Computed values

compound, system, functional, remark, "infrared intensity gained (per cell, as that of one line of the same height) [km/mol]"
(0001)-oriented β-Si3N4 with 6.0 NH2 and 6.0 NH surface species per nm², "gain peak (mostly the twist of NH2 bonded to two Si; the lower in wavenumber of 2 such) in the infrared difference spectrum (after less before, reacting groups only, field normal to the surface, 20 cm-1 line width) of the step N-MoF5* + N2H4 → N-MoF4(NHNH2)* + HF (earlier: MoF6 binds at N-H and loses F as HF; one surface proton had also moved), 1.5 nm² cell", r²SCAN+rVV10, not checked against measurements; the product may have lower forms, 120
dried amorphous SiO2 surface exposing strained silicon atoms and bearing 1.4 free OH groups per square nanometer, "gain peak (mostly the antisymmetric deformation of CH3 bonded to Si) in the infrared difference spectrum (after less before, reacting groups only, field normal to the surface, 20 cm-1 line width) of the step O-H* + SiMe3(NMe2) → O-SiMe3* + HNMe2, 1.5 nm² cell", r²SCAN+rVV10, "not checked against measurements; one small patch, and a learned potential made the glass; the product may have lower forms", 4.3
(110)-oriented silicon with hydrogen surface termination outside the reaction site, "gain peak (mostly the symmetric C-H stretch of CH3 bonded to Si) in the infrared difference spectrum (after less before, reacting groups only, field normal to the surface, 20 cm-1 line width) of the step SiH3CH3(g) → SiH2CH3* + H* (at two bonded surface atoms (bare Si and bare Si)), 1.3 nm² cell", r²SCAN+rVV10, "not checked against measurements; this method's intensities are noisy on Si and Ge, and weak ones by twofold or more; the product may have lower forms", 2.5
Ge(100)-(2×1) surface made up of H–Ge–Ge–OH dimers with all OH groups on one side of the row, "gain peak (mostly the antisymmetric deformation of CH3 bonded to C) in the infrared difference spectrum (after less before, reacting groups only, field normal to the surface, 20 cm-1 line width) of the step O-H* + Hf(NEtMe)4 → O-Hf(NEtMe)3* + HNEtMe, 1.3 nm² cell", r²SCAN+rVV10, "not checked against measurements; this method's intensities are noisy on Si and Ge, and weak ones by twofold or more; the product may have lower forms", 15
hydrogen-terminated Si-face 4H-SiC(0001) surface (one H on each surface Si), "gain peak (mostly the Si-H stretch of SiH bonded to three C; the higher in wavenumber of 2 such) in the infrared difference spectrum (after less before, reacting groups only, field normal to the surface, 20 cm-1 line width) of the step Si-H* + HfCl4 → Si-HfCl3* + HCl, 1.0 nm² cell", r²SCAN+rVV10, not checked against measurements; the product may have lower forms, 13
"hydroxylated monoclinic HfO2(-111), with 2.3 terminal OH and 2.3 bridging OH per nm²", "gain peak (mostly the umbrella of CH3 bonded to O) in the infrared difference spectrum (after less before, reacting groups only, field normal to the surface, 20 cm-1 line width) of the step O-H* + Hf(OMe)4 → O-Hf(OMe)3* + MeOH, 1.3 nm² cell", r²SCAN+rVV10, not checked against measurements; the product may have lower forms, 2.3